formula & case & method & remark & result \\
\hline
W(N(CH3)2)2 adsorbed on Si-terminated tetragonal WSi2(112) & - & rev-vdW-DF2 & - & shortest bond from adsorbate W to surface Si 2.47 Å; shortest bond from adsorbate W to surface W 3.20 Å; shortest bond from adsorbate N to surface Si 1.86 Å; W-N bond length within the adsorbate 2.32 Å; longest C-N bond length within the adsorbate 1.48 Å \\
WF6 adsorbed on a bare NiSi(010) slab, Pnma convention with the shortest lattice constant along b & coverage 0.89 per nm², intact & r2SCAN+rVV10 & partly dissociated, with a bond stretched by over 18%; the thin slab distorts; the surface is metastable, as it has a lower form; at best metastable, as a reacted form is lower in r2SCAN+rVV10 & shortest bond from adsorbate W to surface Si 2.61 Å; shortest bond from adsorbate F to surface Ni 2.15 Å; shortest bond from adsorbate F to surface Si 1.68 Å; largest change in W-F bond length on adsorption 0.413 Å \\